When gaseous WHCl4 (name: tetrachlorohydridotungsten) is calculated with ωB97M-V//ωB97X-D3(BJ), the W 5d character of the added electron's orbital in the geometry-optimised anion is 73 %, the Cl 3p character of the added electron's orbital in the geometry-optimised anion is 24 % and the r.m.s. radius of the attached electron's orbital in the geometry-optimised anion is 1.6 Å.
We ran r2SCAN+rVV10 on tin on the germanium site (Sn_{Ge}) in alpha-GeTe (R3m, No. 160) and found that its Bader charge on Sn for defect charge state q = 0 is 0.64 e.